At the r²SCAN with semicore states level, an O atom (bonded to 1 Ga and 2 Zn at 1.83 to 2.02 Å) in amorphous InGaZnO4 quenched at 270 K/ps (defect-free, quenched sample 7) (remark: such values missed their lab check; a learned potential made the glass) shows a quadrupole coupling C_Q of ¹⁷O of 4.42 MHz.